crystal, symmetry, functional, density of states within about 0.4 eV of the Fermi energy [states/eV per atom]
La2Zn5Al3, #115, N12, 0.469